Calculated properties

When ordered Cd₀.₆Zn₀.₃Hg₀.₁Se₀.₂Te₀.₈ [C2, #5] is calculated with DFT-PBEsol, the energy of mixing from Cd3Hg2SeTe4 and Cd3Zn2SeTe4 in the I-4m2 structure is 0.332 meV/atom.